According to PBE0-D3(BJ)//ωB97X-D3(BJ), the gas-phase dissociative ionization e⁻ + HfCp2F → HfCp2 + F⁺ + 2 e⁻ (remark: not checked against measurements; a ground state's spin is unsure) has a 0 K thermochemical threshold energy of 24.08 eV.
According to PBE0-D3(BJ)//ωB97X-D3(BJ), gas-phase negative ion formation via e⁻ + MoClI → MoI + Cl⁻ (remark: not checked against measurements) has a 0 K thermochemical threshold energy of 0.29 eV.
According to r2SCAN-D4//ωB97X-D3(BJ), dissociative electron attachment to gas-phase BH(PH3) yielding B(PH3)⁻ + H (remark: not checked against measurements) has a 0 K thermochemical threshold energy of 3.18 eV.
At the B2GP-PLYP-D3(BJ)//ωB97X-D3(BJ) level, the gas-phase ion-pair formation e⁻ + WCl4(NH2) → WCl3(NH2)⁺ + Cl⁻ + e⁻ (remark: not checked against measurements) shows a 0 K thermochemical threshold energy of 7.18 eV.
According to B2GP-PLYP-D3(BJ)//ωB97X-D3(BJ), the gas-phase dissociative electron attachment e⁻ + SiH(NMe2)3 → SiH(NMe2)2⁻ + NMe2 (remark: not checked against measurements) has a 0 K thermochemical threshold energy of 3.19 eV.
According to r2SCAN-D4//ωB97X-D3(BJ), dissociative ionization of gas-phase AsOF3 by electron impact to give AsOF2⁺ + F + 2e⁻ (remark: not checked against measurements) has a 0 K thermochemical threshold energy of 15.24 eV.
At the ωB97M-V//ωB97X-D3(BJ) level, the gas-phase ion-pair formation e⁻ + GaF3(thf) → GaF2(thf)⁺ + F⁻ + e⁻ (thf: tetrahydrofuran) (remark: not checked against measurements) shows a 0 K thermochemical threshold energy of 9.00 eV.
At the ωB97M-V//ωB97X-D3(BJ) level, the electron-induced dipolar dissociation of gaseous AlH2(SH) into H⁻ and AlH(SH)⁺ (remark: not checked against measurements) shows a 0 K thermochemical threshold energy of 9.86 eV.